Calculations on a-Sn-Zn-O (Sn:Zn = 1:2) containing an H_i defect (S3 (154-atom structural model)) with HISS + transition-state theory with r2SCAN prefactors (remark: a learned potential made the glass; the activation energy is too high, to judge by measurements on In-Ga-Zn oxides) yield a log10 D (cm²/s) at 100 °C, EF at the CBM, with trapping in charge state -1 of -24.0, a log10 D (cm²/s) at 200 °C, EF at the CBM, with trapping in charge state -1 of -18.9, a log10 D (cm²/s) at 300 °C, EF at the CBM, with trapping in charge state -1 of -15.5 and a log10 D (cm²/s) at 400 °C, EF at the CBM, with trapping in charge state -1 of -13.2.
Calculations on an O vacancy in amorphous In-Ga-Zn oxide (In:Ga:Zn = 5:1:6) (162-atom sample no. 2) with HSE06 + transition-state theory with r2SCAN prefactors (remark: a learned potential made the glass; not checked against measurements; corrected for the glass's own relaxation) yield a log₁₀(D / cm² s⁻¹) in charge state +2 at 100 °C of -20.3 and a log₁₀(D / cm² s⁻¹) in charge state +2 at 200 °C of -16.0.